Q: What does HSE06+D3(BJ) give for an O dangling bond (backed by one Hf) with added H near the interface of amorphous HfO2 on monolayer WSe2 (depth in a-HfO<sub>2</sub> = 1.3 Å, relative to interface 1) (remark: one site in one model; includes a wider rearrangement of the stack; the defect moves or rebonds away from this site; a lower structure may be missing; not checked against measurements)?
A: The binding energy (positive if bound) relative to interstitial H 5.3 Å into the amorphous HfO2 (Fermi level at the VBM of monolayer WSe2) is 2.06 eV.